First-principles data

* RhCo2Al3 (P4/mmm, #123): LDA net moment 0.00 μB per atom
* Ca2MnI6 (P-31m, #162): rVV10 net moment 0.56 μB per atom
* FeCo2PtN (P4/mmm): PBEsol+SOC net moment 1.20 μB per atom
* CeBr2I (Cmcm, #63), on the lattice of AcBr2I: HSE06 net moment 0.25 μB per atom